| Compound | Symmetry | System | Theory | Remark | Result |
|---|---|---|---|---|---|
| SiH2Cl2 on a Ge(100)-(2×1) slab whose dimer atoms each carry one Cl | - | non-dissociative adsorption, θ = 0.78 nm⁻² | r²SCAN+rVV10 | - | Bader charge on the adsorbate (net, positive for electron loss) -0.01 e; E_vac(after adsorption) − E_vac(before adsorption) 0.25 eV |
| gas-phase dissociation Cu(OEt)⁺ → Cu⁺ + OEt | - | - | ωB97M-V//ωB97X-D3(BJ) | not checked against measurements; a structure keeps a stray imaginary mode | dissociation energy at 0 K 2.05 eV |
| monoclinic ZrO2 | P21/c | Ti on Zr's site next to interstitial O, charge 0, C1 symmetry, atom: the defect's O, with 1 O and 3 Zr as neighbours | DFT-r2SCAN | the structure may be metastable in r2SCAN | largest principal self-force constant with all other atoms frozen 26.6 eV/Å²; second-largest eigenvalue of the single-atom Hessian (all other atoms frozen) 13.6 eV/Å²; on-site force constant along the softest direction (all other atoms fixed) 8.62 eV/Å² |
| cleavage of the Si–N bond by H3PO4 in water for the Si(OH)3-NHSi(CH3)3 cluster model of SiCN | - | 1 M etchant, 3 more waters treated explicitly, associative channel | ωB97M-V/C-PCM//B3LYP-D4 | this method missed its lab check; ωB97M-V's Si-N barriers are far below those from measured etch rates | effective activation Gibbs energy at 25 °C (maximum rise above the lowest preceding minimum, reactants included) 19.1 kJ mol⁻¹; log10(k_Eyring/s⁻¹) per bond at 25 °C with 1 mol/L etchant 9.4 |
| β-silicon nitride | - | Mg-P pair (Mg_{Si}–P_{Si}), in the q = -1 charge state | DFT-r2SCAN | - | q_Bader(Si) averaged over 2 atoms 3.3 Å from the defect center 3.08 e; q_Bader(Si) averaged over 2 atoms 3.4 Å from the defect center 3.08 e; q_Bader(N) for one atom 3.4 Å from the defect center -2.32 e; q_Bader(Si) for one atom 3.9 Å from the defect center 3.08 e; q_Bader(Si) averaged over 2 atoms 4.0 Å from the defect center 3.08 e; q_Bader(Si) averaged over 2 atoms 4.4 Å from the defect center 3.08 e |
| Si-terminated fluorite CoSi2(111) with one adsorbed Si atom per cell | - | cut with its top layer 0.77 Å above the next (Co) layer, 147 Å² surface cell | PBEsol + Boltzmann transport | the same calculation in r2SCAN missed its lab check on pure metals | complement of the specularity parameter, 1 - p (0 for specular scattering) 0.497; resistivity size-effect coefficient per surface, Δρ × t, thick-film limit 9.23 μΩ cm nm; effective diffuse-scattering area per defect 23.8 Å²; increase in ρt over the clean surface, normalized to 1 defect per nm² 4.43 μΩ cm nm |
| otherwise clean Si(001)-(2×1) surface | - | reaction BH* → B* + H* (decomposition of an adsorbed fragment; the group's H moves to a surface Si atom that is bonded to its site) bridging neighbouring atoms of two dimers in one row (Si and Si), 2.36 nm² surface cell | rev-vdW-DF2//r²SCAN+rVV10 | not checked against measurements; a state with two lone dangling bonds may have a lower, spin-polarized form; its electronic state is in doubt; the surface rearranged as it relaxed | net energy change on reaction, ΔE 0.53 eV |
| non-crystalline HfO2 with 6.7 surface OH groups per square nanometer | - | reaction C5H13O2Si* + H2 → C5H14O2Si + H* at a full inhibitor layer of trimethoxy(propyl)silane (bound by Si(nPr)(OMe)3 + H* → SiC5H13O2* + CH4O; 2.5 per nm²), 10 Pa gas pressure, 1.19 nm² cell | transition-state theory on rev-vdW-DF2//r²SCAN+rVV10 | r2SCAN+rVV10 missed its lab check on layers' densities and losses; a higher saddle may lie on the way; one patch of a glass that a learned potential made; the reference surface relaxed to a lower form | Arrhenius activation energy referenced to the adsorbed state at 250 °C 1.97 eV; log10(k/s⁻¹) from the adsorbed state at 250 °C -10.7; log10 of the reverse rate constant in s⁻¹ at 250 °C 10.2; log10 of the reaction probability at 250 °C -22.7 |
| O-site vacancy in amorphous quaternary In–Ga–Zn–O, In:Ga:Zn = 2:1:1 | - | structure 1, 171 atoms per cell, EF = EC, μ = ½E(O2) | DFT-r2SCAN | a learned potential made the glass; not checked against measurements | formation energy at the most stable site in charge state 0 2.70 eV |
| CH3C(CH)C(CH2)CH3 adsorbed on Ru(0001) | - | - | rev-vdW-DF2 | this method missed its lab check | reaction energy of formation from gaseous CH4 and gaseous H2 3.46 eV |
| sapphire (alumina) | - | Mg in an interstitial position (Mg_{i}), q = +2, n_def = 1 × 10²⁰ cm⁻³, no scattering by free carriers | r²SCAN + T-matrix and Boltzmann transport | this method missed its lab check on dopants that give free carriers; the defect's scattering is probably a little low | 300 K lattice thermal conductivity k⊥c 32.1 W/m-K; κL ∥ c at room temperature 32.8 W/m-K |
| a-In2O3 | - | In atom (bonded to 6 O at 2.13 to 2.30 Å), non-defective cell, melt-quench realization 1 | DFT-r2SCAN | such values missed their lab check, which had only other elements; a learned potential made the glass | ¹¹⁵In quadrupolar coupling constant C_Q 104 MHz; electric-field-gradient (EFG) asymmetry η 0.50 |
| Ti-alloyed polar Pca2₁ ZrO2 with Ti on 6.25% of cation sites | - | (001) film with εxx = εyy = 0% in the film plane, one Zr30Ti2O64 SQS supercell, homogeneous reversal, former spacer layers carrying the polarization afterwards and former polar layers acting as spacers | HSE06 on r²SCAN+rVV10 geometries | - | theoretical bandgap energy (at the transition state) 4.89 eV |
| overlayer of NH2 on Si-terminated MnP-type RhSi(011) (axes b < a < c) | - | surface cell area 1.58 nm² | RPBE//rev-vdW-DF2 | not checked against measurements; the surface itself rearranges | adsorbate formation energy averaged over the layer, 7.6 nm⁻², with chemical potentials set by NH3(g) and H2(g) -0.14 eV; adsorbate formation energy averaged over the layer, 10.1 nm⁻², with chemical potentials set by NH3(g) and H2(g) 0.12 eV; adsorbate formation energy averaged over the layer, 12.6 nm⁻², with chemical potentials set by NH3(g) and H2(g) 0.32 eV; adsorbate formation energy averaged over the layer, 13.3 nm⁻², with chemical potentials set by NH3(g) and H2(g) 0.37 eV |
| LiIrIn2 | No. 225 | (110) surface orientation, [1-10] transport direction, no grain boundaries, purely diffuse surface scattering | r²SCAN + a Boltzmann size-effect model | not checked against measurements; its bulk resistivity comes from a calculation that missed its lab check | square-wire resistivity at 295 K and 5 nm linewidth 28.5 micro-ohm cm; square-wire resistivity at 295 K and 10 nm linewidth 18.5 micro-ohm cm; square-wire resistivity at 295 K and 20 nm linewidth 13.5 micro-ohm cm |
| two-atom system of uncharged Cd and Au in free space | - | state: lowest found, energy reference: free atoms | scalar-relativistic PBE0 | not checked against measurements | pair potential V(r) at r = 0.4 Å 8348.5 eV; pair potential V(r) at r = 0.45 Å 5812.4 eV; pair potential V(r) at r = 0.5 Å 4177.4 eV; pair potential V(r) at r = 0.6 Å 2315.2 eV; pair potential V(r) at r = 0.7 Å 1333.3 eV; pair potential V(r) at r = 0.8 Å 787.2 eV |